Crystal & Case & Theory & Result \\
\hline
bare (110) face of molybdenum & full inhibitor layer of imidazole (bound by imidazole → C3H3N2* + ½ H2), 1.54 nm² supercell, coverage of 5.9 molecules/nm² & r2SCAN+rVV10 & diameter of the largest gap after removing the most weakly bound molecule 2.3 Å; fraction of the surface shadowed by the molecules' van der Waals spheres 0.97; largest gap diameter 0.9 Å; mean height of the topmost atoms of the molecules above the surface 4.9 Å \\
4H-SiC & nearest-neighbor Mg(Si)–V(C) pair, 4H polytype, charge +1, spin 1/2, on the hexagonal site of Si and the quasi-cubic site of C, about C1 symmetry, nucleus: C with 4 Si at 1.88 to 1.89 Å, 2.91 Å from the atom with the most spin, the 3rd highest in isotropic coupling's size of 3 such & HSE06 hybrid DFT & isotropic ¹³C hyperfine coupling constant 11.8 MHz; b(¹³C) (where A∥ = a + 2b) 5.97 MHz; Voronoi atomic spin population ρ 0.054 electrons; local s-channel spin population (PAW-sphere projection) 0.003 electrons; integrated p spin density inside the atomic PAW sphere 0.032 electrons \\